Calculated properties

| Compound | Symmetry | System | Theory | Remark | Result |
|---|---|---|---|---|---|
| gallium arsenide (GaAs) | F-43m, No. 216 | substitutional Sn on the Ga site at the Ga-core 30° Shockley partial, Burgers vector 1/6⟨112⟩, line along ⟨110⟩, glide plane (111), core structure: glide set, with its core atoms paired along the line, one defect per 16.0 Å of line | HSE06 on r2SCAN geometries | not checked against measurements | most stable charge state at the dislocation core with the Fermi level at mid-gap 1 e; equilibrium charge state q in the bulk for EF = E_VBM + Eg/2 1 e |
| H-covered Ge(001)-2×1 | - | reaction SnH4(g) + H* → SnH3* + H2(g) (exchange with a surface group; the two bonds swap partners) at a surface Sn atom next to Ge, 2.56 nm² cell | transition-state theory on ωB97M-V//r2SCAN+rVV10 | not checked against measurements | log rate (base 10, s⁻¹ per free site) with the gas at 1 Torr as the initial state, at 300 °C -10.2; log rate (base 10, s⁻¹ per free site) with the gas at 1 Torr as the initial state, at 400 °C -8.2; log rate (base 10, s⁻¹ per free site) with the gas at 1 Torr as the initial state, at 500 °C -6.7; lg(k/s⁻¹), adsorbed state → TS, at 300 °C -2.9; lg(k/s⁻¹), adsorbed state → TS, at 400 °C -0.7; lg(k/s⁻¹), adsorbed state → TS, at 500 °C 1.0 |
| the reaction HCOOH* → CHOH* + O* on Ru(0001) precovered with 5.9 O per nm² | - | 1.02 nm² cell | RPBE//rev-vdW-DF2 | the barrier may be too high, as the path starts above the reactants' lowest state; any barrier to entering the layer is left out | transition-state energy referenced to the vapor-phase reactant 1.24 eV |
| reaction Al(iPr-amd)(C2H5)2* → Al(C2H5)2* + iPr-amd* on Al-terminated NiAl(100) | - | iPr-amd: N,N'-diisopropylacetamidinate | rev-vdW-DF2 | this method missed its lab check; a bond is so stretched that an adsorbate may be little more than its pieces | activation energy from the adsorbed reactant 0.48 eV |
| MoOCl3 adsorbed on Mo(110) precovered with 10.7 O per nm² | - | 1.12 nm² cell | RPBE//rev-vdW-DF2 | the same calculation in rev-vdW-DF2 missed its lab check on clean surfaces; the layer rearranges into a higher form than its reference, and a lower one may exist; an adsorbed state may be short-lived; it may split as it lands; a ligand has nearly left the adsorbed molecule; the layer has a lower arrangement that the search missed | E_ads (negative if bound) -0.79 eV; shift in adsorption energy vs. the clean surface (positive if weaker) 2.38 eV |
| slab model of the monoclinic ZrO2 (-111) surface (P21/c, free-standing, 6 cation layers) | - | bare, doped with 1 Ca for Zr and 1 O vacancy per 44 Å² cell, dopants in the outermost cation layer | one-shot HSE06 on r2SCAN+rVV10 orbitals and geometries | not checked against measurements | doping energy per Ca atom, rock-salt CaO source and m-ZrO2 sink -0.645 eV per Ca |
| Zn_6 on ML 1T-HfS2 | - | lowest form found, unreacted with the surface | DFT (PBEsol) | the same calculation in r2SCAN+rVV10 missed its lab check; a larger cell may hold a lower, longer shape | per-atom dissociation energy of the supported cluster into isolated adatoms 0.60 eV; energy cost of splitting off one atom as an isolated adatom 0.75 eV; formation energy per atom relative to the bulk metal 0.75 eV; cluster binding energy per atom with respect to atoms in vacuum (> 0 if bound) 0.83 eV; energy required to break up into separate 4- and 2-atom clusters on the surface 0.81 eV; energy required to break up into separate 3- and 3-atom clusters on the surface 0.19 eV |
| C-type scandium oxide | - | Al–vacancy complex (Al_{Sc}–Va_{O}), charge +2, on the Sc site with 6 O at 2.08 to 2.16 Å, atom: O with 1 Al at 1.92 Å and 3 Sc at 2.07 to 2.27 Å, 1.9 Å from the defect | PBEsol ΔSCF on r2SCAN geometries | such values missed their lab check | ΔEB(O 1s) relative to the perfect crystal 0.68 eV |
| surface reaction RhCl3(ads) → RhCl2(ads) + Cl(ads) on Al/Rh-terminated RhAl(110) initially covered with CH3 at 7.9 per nm² | - | 1.01 nm² cell | harmonic transition-state theory on RPBE//rev-vdW-DF2 | an adsorbed state may be short-lived; may be too fast, as any rise to the separated fragments isn't counted; the reactant is unbound in this method, so this means little | log₁₀ of the forward rate constant kf (s⁻¹) at 200 °C 10.0; log₁₀ of the forward rate constant kf (s⁻¹) at 300 °C 10.5; log₁₀ of the forward rate constant kf (s⁻¹) at 400 °C 10.8 |
| Si-N bond breaking in silicon oxynitride (modeled by the cluster Si(OSiH3)3-NHSiH3) by H2O with assistance from NH3 in aqueous solution | - | 3 further explicit waters, etchant at 1 mol/L, associative path | r2SCAN-D4/SMD//B3LYP-D4 | this method missed its lab check; in ωB97M-V/SMD it lies below a neighboring minimum, so is no barrier from that side | Gibbs free energy change from the isolated reactants to the second transition state (hydrogen transfer) at 25 °C 41.1 kJ mol⁻¹ |
| clean Rh(111) | - | band of the Rh-C stretch of CH3 bonded to Al and Rh (one mode per cell) at the reacting site after the step AlMe3 → AlMe2* + Me*, 1.0 nm² cell | rev-vdW-DF2 | such values missed their lab check in r2SCAN+rVV10; the product may have lower forms | harmonic normal-mode frequency 416 cm⁻¹ |
| Pt(CH3)2(CO)2* → Pt(CH3)2(CO)* + CO* on Pt(111) | - | - | rev-vdW-DF2 | - | Pt-C bond length in the transition state (breaking bond) 2.56 Å; imaginary frequency of the transition state (magnitude, rigid slab) 157 cm⁻¹; transition-state net Bader charge of the adsorbate 0.08 e; ZPE correction to Ea,fwd -0.02 eV |
| all-amorphous ZrO2-on-Al2O3 stack | - | Zr atom (bonded to 5 O at 1.98 to 2.14 Å; 2.2 Å from the defect's centre; 1.0 Å into the amorphous ZrO2 from the interface) at an O vacancy (charge +2; 0.1 Å into the amorphous Al2O3 from the interface) in a stack | HSE06 ΔSCF | atoms' shifts narrowly missed their lab check; one small model of the interface; includes a wider rearrangement of the stack; atoms move off their sites; the defect has rebonded away from its first site | XPS binding-energy shift of Zr 3d from the same atom's defect-free value 0.55 eV |
| Co at the coincidence interface of Rh(111) with two sheets of graphene | - | one solute atom per 0.81 nm², matched at 13:16 surface cells, rotated by 13.9°, graphene strained by -1.6% and -1.6% | RPBE+D4 | the same calculation in r2SCAN missed its lab check; an idealized interface, with no sites tried inside the graphene; its dispersion energy is unsure; its electronic state is unsure | per-solute change in Griffith work of fracture with the solute retained on the graphene surface (Rice-Wang theory, negative if embrittling) 4.59 eV |
| the reaction 1/3 Ru3(CO)12(g) + Al(CH3)3(g) → RuAl(s) + 3/2 C2H6(g) + 4 CO(g) | - | - | r2SCAN+rVV10//rev-vdW-DF2 | this method missed its lab check, putting depositions too far uphill | E_elec(products) − E_elec(reactants) 1.06 eV; reaction Gibbs energy at 200 °C with all gaseous species at partial pressures of 1 bar -1.55 eV; reaction Gibbs energy at 300 °C with all gaseous species at partial pressures of 1 bar -2.07 eV; reaction Gibbs energy at 400 °C with all gaseous species at partial pressures of 1 bar -2.58 eV |
| reaction of adsorbed AlCl with adsorbed H to form adsorbed Al and adsorbed HCl on Al-terminated Ni2Al3(10-11) | - | - | optB88-vdW//rev-vdW-DF2 | the same calculation in rev-vdW-DF2 missed its lab check; probably too high; only an estimate, as no saddle converged | barrier height from the separately adsorbed reactants 2.40 eV |